{"compound": "cubic gallium arsenide", "system": "substitutional K on the Ga site, charge -2, K relaxed off the site", "method": "r2SCAN meta-GGA", "remark": "rough, as an atom is too loosely held to be harmonic", "stretching force constant between K and As (the nearest As among the neighbors of K and of its starting site) [eV/Å²]": 4.2, "stretching force constant between K and As (the 2nd to 4th nearest As among the neighbors of K and of its starting site) [eV/Å²]": 3.5}